Simulation summary

- plutonium(III) iodide (PuI3) (space group No. 63): HSE06+D3(BJ) (remark: doubtful) calculated band gap 1.91 eV
- TlWOBr4 (space group No. 12): r²SCAN+rVV10 density of states within about 0.4 eV of the Fermi level 0.567 states/eV per atom
- SrAu3 (space group R-3m): DFT-PBEsol formation energy -0.49 eV per atom
- ZrS3 (space group P21/m), C substituting for S (site 1 of 3), 1 in 24: DFT-HSE06 (remark: doubtful: it includes the strain energy of another functional's geometry) substitution energy 4.11 eV
- ScHfCoZn (space group P4mm), (110) surface, 6.7 Å film: DFT-r2SCAN density of states within about 0.2 eV of the Fermi level 0.574 states/eV per atom, spin polarisation near the Fermi level 2.05 %, largest spin moment on one atom 1.450 μB
- Sc4Ba3O9 (space group No. 166), Ba-site Rb (9-fold site), dopant: Rb, 16.7%: DFT-r2SCAN lattice constant a 5.794 Å, lattice constant c 23.80 Å, mean distance from the doped site to its 9 nearest neighbours 2.897 Å, change in volume per atom 0.118 %
- BaPt2P3 (space group P21/c): MGGAC calculated widest gap near the Fermi level 0.354 eV, calculated gap between filled and empty levels 0.354 eV
- PdBaTe (space group No. 43): PBE0 calculated band gap 1.70 eV
- W3Mo2S5Se5 (space group Cm), neutral S-on-Se antisite (site 2 of 5), 30-atom cell: r²SCAN+D3(BJ) mean outward shift of the defect site's first shell of neighbours -0.008 Å, largest shift of a host atom 0.045 Å
- InRuSc2(110) slab (space group No. 123), 4.6-Å-thick slab: DFT-PBEsol density of states within about 0.2 eV of the Fermi level 0.701 states/eV per atom
- Ti6C2N(101) slab (space group No. 136), 8.7-Å-thick slab: DFT-HSE06 (remark: doubtful: it includes the strain energy of another functional's geometry) surface energy 3.09 J/m²
- InTiHfN (space group No. 164), Ti-site Zr, 1 out of 8: DFT-PBEsol substitution energy 0.11 eV
- Al2Cu3Au2, film, in (001) orientation,, film thickness ~13 Å, plane indexed on the ordered lattice, In replacing the outermost Al atoms: TASK density of states within about 0.2 eV of the Fermi level 0.277 states/eV per atom
- Sn4S5SeTe2 (space group Pm), Br substituting for S (site 5 of 5), 1 in 10: DFT (LDA) (remark: doubtful: it includes the strain energy of another functional's geometry) substitution energy -0.36 eV
- Al5CuNi2 (space group No. 160): DFT-PBEsol volume 13.6 Å³ per atom
- Co2Ir(001) slab (space group No. 12), 17.5-Å-thick slab: DFT-PBEsol net magnetic moment 1.12 μB per atom